Computed values

Formula & System & Functional & Remark & q(E_F = E_VBM), Si0.5Ge0.5 [e] & Charge state with the lowest formation energy for E_F at the CBM of Si0.5Ge0.5 [e] \\
\hline
interstitial H near the interface of SiO2 on Si0.5Ge0.5(001) strained to Si & 8.4 Å inside Si0.5Ge0.5 from interface 1, neighbours 1 Ge + 1 Si (charge +1) and 1 Si (charge -1) & TASK & one site in one model; shallow levels aren't counted & 1 & -1 \\
interstitial hydrogen near the interface of a pseudomorphic Si0.5Ge0.5 layer on Si(001) & 6.8 Å from interface 1 into the Si, q = +1: bonded to 2 Si, q = -1: bonded to 1 Si & HSE06 & one site in one model; shallow levels aren't counted & 1 & -1 \\